First-principles data

* Nb8Cr (I4/mmm): GFN1-xTB (tight binding) lowest Γ-point phonon frequency excluding acoustic modes (imaginary reported as negative) 67.67 cm-1
* TiVGe (I4/mmm), under +6.75% shear between [100] and [001]: AM05 near-Fermi-level density of states (DOS, window half-width ≈ 0.2 eV) 0.606 states/eV per atom
* Nb10Pb7 (P-31m), -2.4% (0001) biaxial strain: PBEsol near-Fermi-level density of states (DOS, window half-width ≈ 0.4 eV) 0.692 states/eV per atom, strain-induced change in total energy 13.16 meV atom⁻¹, average in-plane normal stress (+ tensile, − compressive) -4.029 GPa
* Ga5N2PAs2 (R3m): PET-MAD-S 1.6 (machine-learned potential) atomic volume 17.4 Å3/atom
* Cr3Cu (Cmmm): r2SCAN K_0 241 GPa
* Rb2LiBiF6 (Fm-3m): HSE06 atomic volume 16.8 Å3/atom
* Mg2Cd2TeSe3 (Fmm2): HSE06 mass density 4.529 g/cc, average distance from each atom to its closest neighbor 2.629 Å
* GeH3Cl (Cmc21), at 3 GPa: r2SCAN+D3(BJ) (remark: doubtful) harmonic mean of the directional hole effective masses 1.011 m_0